Computed values

Q: What does DFT-HSE06 give for CsAlS4 (P4/ncc)?
A: The calculated smallest direct gap is 3.22 eV and the calculated electronic band gap Eg with SOC included is 3.05 eV.

Q: What does DFT-HSE06 give for Ca3PN (Pnma)?
A: The calculated smallest direct gap is 2.10 eV.

Task: estimate the DFT-r2SCAN result for CsAg2VSe2S2 (P2).
Answer: calculated smallest direct gap 1.12 eV

Task: estimate the DFT-HSE06 result for HgWO4 (C2/c).
Answer: calculated smallest direct gap 4.01 eV